Computed values

Calculations on CoAl3 (R-3m, No. 166) with PBE (remark: without LO-TO splitting) yield a maximum zone-center phonon frequency (no LO-TO splitting) of 366 cm⁻¹.
Calculations on NaCl-type lanthanum nitride (+1% biaxial strain in the (001) plane) with PBE+D3(BJ) yield a strain energy E_s of 2.926 meV/atom and an avg. in-plane stress (+ = tension) of 2.384 GPa.
With PBEsol, we obtain for aluminum tantalate (Cmmm, No. 65) (remark: without LO-TO splitting) a maximum zone-center phonon frequency (no LO-TO splitting) of 843 cm⁻¹.
With r2SCAN, we obtain for WMo2Si6 (C222, No. 21) (+2% biaxial strain in the (010) plane) a length of lattice vector a of 4.677 Å, a unit-cell parameter b of 7.873 Å, a c of 6.720 Å, a D_calc of 7.305 g/cm³, a mean distance to the closest neighbouring atom of 2.593 Å and a d_min(Si–first shell) of 2.581 Å.
Calculations on Ta4WVC6 (P3m1) (-3.6% biaxial strain in the (0001) plane, other dimensions held) with PBE yield a mean distance to the closest neighbouring atom of 2.142 Å, a d_min(V–first shell) of 2.081 Å and a first-shell V bond distance (max.) of 2.086 Å.
With r2SCAN, we obtain for CsRbO (F-43m, No. 216) (-1% biaxial strain in the (001) plane) (remark: doubtful) a m_h* (harmonic average over directions) of 2.543 mₑ.
Calculations on ScLuO3 (P3m1, No. 156) with PBEsol yield a lowest q = 0 optical phonon frequency ν_opt (minus sign if imaginary) of 149.8 cm⁻¹, a mean clamped-ion dielectric constant of 4.765, a directionally averaged long-wavelength refractive index of 2.183 and a birefringence (n_e − n_o) of -0.067.
Calculations on cubic perovskite CsCdF3 (Pm-3m) (+2.4% shear strain between [001] and [110]) with HSE06@PBE yield a computed electronic band gap of 5.21 eV.